DFT results

According to r²SCAN+rVV10, the cadmium manganese telluride Cd3MnTe4 in Pmm2 has a magnetic moment per atom of 0.00 μB per atom. At the DFT (r2SCAN) level, La4Mg3Sn intermetallic in R-3m shows a magnetic moment per atom of 0.00 μB per atom. According to DFT (PBEsol), rock-salt ThN in Fm-3m has a magnetic moment per atom of 0.00 μB per atom. According to r²SCANh, Na3Bi2(BO3)3 in P21/c has a magnetic moment per atom of 0.00 μB per atom. According to DFT (r2SCAN), SrGa2(SeO3)4 in P-1 has a magnetic moment per atom of 0.00 μB per atom. At the HSEsol level, Ge3Sb4O12 in I-43d shows a magnetic moment per atom of 0.00 μB per atom. At the DFT (r2SCAN) level, the mercury cadmium telluride HgCd2Te3 in Cmc21 shows a magnetic moment per atom of 0.00 μB per atom. According to DFT (r2SCAN), Ag2HgSiSe4 in I-4 has a magnetic moment per atom of 0.00 μB per atom.